Calculated properties

La$_{2}$WO$_{5}$ [C2/m, #12]; DFT-r2SCAN; volumetric mass density: 7.35 g cm⁻³; energy relative to the most stable decomposition products: 33 meV atom⁻¹; cohesive energy per atom: 6.95 eV atom⁻¹
LaAg$_{3}$Sb$_{2}$ [P$\bar{3}$m1, #164]; r2SCAN+rVV10; total magnetic moment per atom: 0.00 μ_B/atom
TiIrO$_{4}$ [P$\bar{3}$m1, #164]; DFT-r2SCAN; volumetric mass density: 6.10 g cm⁻³; energy relative to the most stable decomposition products: 269 meV atom⁻¹; cohesive energy per atom: 5.73 eV atom⁻¹; DOS(E$_{F}$): 0.44 per eV per atom
Co$_{3}$MnSe$_{4}$ [P$\bar{4}$m2, #115]; r2SCAN+rVV10; enthalpy of formation: -0.42 eV atom⁻¹
Ag$_{3}$B$_{7}$O$_{13}$Cl [F$\bar{4}$3c, #219]; DFT-HSE06; theoretical E$_{g}$ (direct): 1.86 eV
Li6Mn2ON2S [P4mm], (102) surface; DFT-r2SCAN; γ$_{surf}$: 0.57 J/m2
La$_{2}$Ni$_{2}$Se$_{5}$ [C2, #5]; r2SCAN+rVV10; volumetric mass density: 6.69 g cm⁻³; energy relative to the most stable decomposition products: 77 meV atom⁻¹; cohesive energy per atom: 4.92 eV atom⁻¹; DOS(E$_{F}$): 0.25 per eV per atom
Al$_{2}$ZrS$_{5}$ [I$\bar{4}$m2, #119]; r2SCAN+rVV10; atomic volume: 20.2 Å^3/atom
CrTaO$_{4}$F$_{3}$ [Cc, #9]; the RPA on formation and cohesion (on r2SCAN's orbitals); RPA energy of formation ΔE$_{f}$: -2.42 eV atom⁻¹; RPA cohesive energy: 5.05 eV atom⁻¹
Sc3MnC4 [Immm]; DFT-PBEsol; atomic volume: 10.9 Å^3/atom
CsMn$_{8}$GaGeSe$_{4}$ [P4/mmm, #123]; DFT-r2SCAN; atomic volume: 25.2 Å^3/atom
Fe$_{3}$(HPO$_{4}$)(H$_{2}$PO$_{4}$)(OH)$_{6}$·6H$_{2}$O [P1, #1]; r2SCAN+U+rVV10; atomic volume: 8.1 Å^3/atom
Y2MoFe3 [R-3m]; DFT-r2SCAN; enthalpy of formation: 0.10 eV atom⁻¹
Ir$_{2}$AsO$_{5}$ [P2$_{1}$/c, #14]; r2SCAN+rVV10 (remark: the magnetic order is undecided); total magnetic moment per atom: 0.03 μ_B/atom
MoBr$_{3}$ [P6$_{3}$/mcm, #193]; r2SCAN+U+rVV10; maximal altermagnetic spin-splitting energy: 0.13 eV; energy gain of the most stable altermagnetic configuration over the lowest non-altermagnetic one: 0.5 meV per magnetic atom
FeGaB [Pmmm]; DFT-r2SCAN (remark: the magnetic order is undecided); total magnetic moment per atom: 0.20 μ_B/atom
AlSnAsO$_{4}$ [Pmc2$_{1}$, #26]; r2SCAN+rVV10; theoretical E$_{g}$: 2.12 eV
HfRh [Cmcm], no spin; DFT-r2SCAN; enthalpy of formation: -0.90 eV atom⁻¹ [measured: HfRh (phase not stated): formation enthalpy -191.6 kJ/mol (standard enthalpy, calorimetry at 1400 K, high-temperature mixing calorimetry)]
CaMnO(AsO4) [C2/c]; DFT-r2SCAN; site magnetic moment (max.): 3.12 μ_B; saturation magnetization: 0.00 T; energy of the lowest non-ferromagnetic order relative to the ferromagnetic state: -17 meV per magnetic atom
Pd$_{2}$Au$_{3}$ [P4/mmm, #123]; DFT-r2SCAN; atomic volume: 16.6 Å^3/atom
Ag3Sn6As [P21/m]; DFT-r2SCAN; volumetric mass density: 6.33 g cm⁻³; energy relative to the most stable decomposition products: 60 meV atom⁻¹; cohesive energy per atom: 3.06 eV atom⁻¹; DOS(E$_{F}$): 0.19 per eV per atom
Fe3O4(OH)·2H2O [Cc]; r2SCAN+U+rVV10; shear modulus: 56 GPa; Young's modulus: 144 GPa
Sr$_{2}$BC$_{5}$ [P1, #1]; a learned potential, on a structure that the potential relaxed and DFT didn't; equilibrium volume V$_{0}$ from ML force field relaxation only (no DFT relaxation): 16.31 Å^3/atom; E$_{f}$ (MLIP energy and geometry, not DFT-relaxed): -0.226 eV atom⁻¹; ΔE$_{MLIP}$ vs. competing phases (MLIP-relaxed, not DFT-relaxed): 14 meV atom⁻¹
PdB [Pnma]; DFT-r2SCAN; total magnetic moment per atom: 0.00 μ_B/atom
Tc(NH$_{3}$)$_{2}$O(OH)$_{2}$ [C2, #5]; DFT-HSE06; theoretical E$_{g}$: 2.54 eV
Sc$_{3}$O$_{5}$ [P$\bar{1}$, #2]; DFT-r2SCAN; volumetric mass density: 3.83 g cm⁻³; energy relative to the most stable decomposition products: 119 meV atom⁻¹; cohesive energy per atom: 6.79 eV atom⁻¹
(001)-oriented tetragonal C5 Mn1 Ti4 surface [I4/m]; DFT-r2SCAN; γ$_{surf}$: 1.67 J/m2
V$_{2}$Fe$_{4}$ZnSi [P4/mmm, #123], (111) slab; DFT-r2SCAN; γ$_{surf}$: 2.51 J/m2
Ca$_{2}$Cu$_{2}$Si [C2/c, #15]; DFT-r2SCAN; atomic volume: 19.5 Å^3/atom
SnMoO$_{4}$ [P2$_{1}$3, #198]; r2SCAN+rVV10; atomic volume: 15.6 Å^3/atom
Ca$_{2}$MnAlSi$_{2}$ [P$\bar{3}$m1, #164]; DFT-r2SCAN; shear modulus: 34 GPa; Young's modulus: 84 GPa
Ta3BN [Cmcm]; DFT-r2SCAN; shear modulus: 169 GPa; Young's modulus: 427 GPa